Simulation summary

compound; symmetry; case; theory; remark; m*_DOS,e (HSE06) [m₀]
GaVO4; I-4; -; HSE06 with spin-orbit coupling where it matters, at 300 K; -; 1.89
AsClO4Sr2; P21/c; -; HSE06 with spin-orbit coupling where it matters, at 300 K; -; 0.46
Al3CaO7Sc; P21/c; -; HSE06 with spin-orbit coupling where it matters, at 300 K; -; 0.51
AlCaNdO4; Cmmm; -; HSE06 with spin-orbit coupling where it matters, at 300 K; without spin-orbit coupling; 0.50
CdMg2O3; P-3m1; -; HSE06 with spin-orbit coupling where it matters, at 300 K; -; 0.33
Ge2O6Te; P31m; -; HSE06 with spin-orbit coupling where it matters, at 300 K; -; 1.60
cristobalite-type boron arsenate; -; -; HSE06 with spin-orbit coupling where it matters, at 300 K; -; 0.63
Ga4O9Sc2; P63/mcm; -; HSE06 with spin-orbit coupling where it matters, at 300 K; -; 0.35
As2O6Pb; P21/m; -; HSE06 with spin-orbit coupling where it matters, at 300 K; -; 0.78
BeO9Si4; C2; -; HSE06 with spin-orbit coupling where it matters, at 300 K; -; 0.50
P2S5Si4; P42/mcm; carriers: electrons; HSE06 with spin-orbit coupling where it matters, at 300 K; -; 3.77
Ba2As2O7; Pnma; -; HSE06 with spin-orbit coupling where it matters, at 300 K; -; 0.50
corundum-type diindium trioxide; -; -; HSE06 with spin-orbit coupling where it matters, at 300 K; -; 0.21
magnesium hafnate; R3c; -; HSE06 with spin-orbit coupling where it matters, at 300 K; -; 0.81
GeO3Tl2; C2/c; carriers: electrons; HSE06 with spin-orbit coupling where it matters, at 300 K; -; 0.91
O9Sr3W2; C2/c; -; HSE06 with spin-orbit coupling where it matters, at 300 K; -; 1.28
Al6Be8Ge2Mg3N16; P-3m1; -; HSE06 with spin-orbit coupling where it matters, at 300 K; -; 0.43
Ge4O9Sr; P321; -; HSE06 with spin-orbit coupling where it matters, at 300 K; -; 0.38
CaNd2Al2O7; I4/mmm; -; HSE06 with spin-orbit coupling where it matters, at 300 K; without spin-orbit coupling; 0.59
Al6Be8GeMg3N16Si; P3m1; -; HSE06 with spin-orbit coupling where it matters, at 300 K; -; 0.68
O4PoTe; C2/c; -; HSE06 with spin-orbit coupling where it matters, at 300 K; -; 1.56
Ca3CdO4; I4/mmm; -; HSE06 with spin-orbit coupling where it matters, at 300 K; -; 0.35
indium pyrosilicate; C2/m; -; HSE06 with spin-orbit coupling where it matters, at 300 K; -; 0.39
BaF2Ga2Ge2Mg2O10Zn; C2; carriers: electrons; HSE06 with spin-orbit coupling where it matters, at 300 K; -; 0.41